compound	symmetry	functional	remark	ΔH_mix relative to Li₃Sb (Fm-3m) and Li₃Bi (Fm-3m) [meV per atom]
Li12BiSb3	Pm-3m	LDA (VWN)	doubtful: it includes the strain energy of another functional's geometry	1.211
Li6BiSb	P4/mmm	r2SCAN	-	0.982